Task: estimate the r2SCAN+SOC result for Sc_{Y} in YAu4Zn3 (R-3m, #166) (1/4 substitution).
Answer: DOS near E_F (about ±0.4 eV) 0.358 states/eV per atom

Q: What does HSE06 give for a neutral Si vacancy in LaCu2GeSi (I4mm) (25-atom cell)?
A: The DOS near E_F (about ±0.4 eV) is 0.250 states/eV per atom.

Q: What does HSE06 give for neutral O_{i} in Zr5TiN6 (P-3m1, #164) (36-atom simulation cell)?
A: The DOS near E_F (about ±0.4 eV) is 0.264 states/eV per atom.

Task: estimate the PBEsol result for Na_{Cd} in B1 cadmium(II) selenide (1/16 substitution).
Answer: DOS near E_F (about ±0.4 eV) 0.416 states/eV per atom

Task: estimate the r²SCAN result for Pd_{Pt} (site 1 of 2) in Pt4Cu3 (R3, #146) (1/16 substitution).
Answer: DOS near E_F (about ±0.4 eV) 0.764 states/eV per atom

Task: estimate the r2SCAN+rVV10 result for Mn_{Ta} in D022 tantalum trialuminide (11.1% Mn substitution).
Answer: DOS near E_F (about ±0.4 eV) 0.184 states/eV per atom, spin polarisation in the vicinity of the Fermi level -0.53 %, net μ_spin per cell 2.435 Bohr magnetons and maximum local spin moment 2.973 Bohr magnetons

Task: estimate the PBEsol result for AuCu5Ga2 (I4/mmm, #139).
Answer: DOS near E_F (about ±0.4 eV) 0.296 states/eV per atom

Task: estimate the PBEsol result for Ta2Se (P4/nmm, #129).
Answer: DOS near E_F (about ±0.4 eV) 0.603 states/eV per atom

Q: What does HSE06 give for neutral Va_{Pd} (next to 11 Pd and 1 Rh) in RhPd8 (I4/mmm, #139) (27-atom simulation cell)?
A: The DOS near E_F (about ±0.4 eV) is 1.214 states/eV per atom.

Q: What does HSE06 give for RuZn6 (Fm-3m, #225)?
A: The DOS near E_F (about ±0.4 eV) is 0.290 states/eV per atom.

Q: What does r²SCAN give for Sn substituting for Ga in a sheet of Ni3GaTe2 (25% Sn)?
A: The DOS near E_F (about ±0.4 eV) is 0.589 states/eV per atom.

Task: estimate the PBEsol result for C_{N} (next to 2 Nb and 3 Ta) in ordered Ta0.5Nb0.5N (P321, #150) (1/18 substitution).
Answer: DOS near E_F (about ±0.4 eV) 0.101 states/eV per atom

Q: What does rVV10 give for Zn_{Ag} in Mo5Ag2 (I4/mmm, #139) (25% Zn substitution)?
A: The DOS near E_F (about ±0.4 eV) is 0.810 states/eV per atom.

Q: What does r²SCAN give for Mo substituting for Ir in L10 VIr (P4/mmm) (1 in 16)?
A: The DOS near E_F (about ±0.4 eV) is 0.912 states/eV per atom.

Q: What does HSE06 give for neutral Va_{Pt} (site 3 of 3) in Sr2Pt4PdGa3 (P-4m2, #115) (30-atom simulation cell)?
A: The DOS near E_F (about ±0.4 eV) is 0.346 states/eV per atom.

Task: estimate the r²SCAN result for TiCu5Au4 (C2/m, #12).
Answer: DOS near E_F (about ±0.4 eV) 0.372 states/eV per atom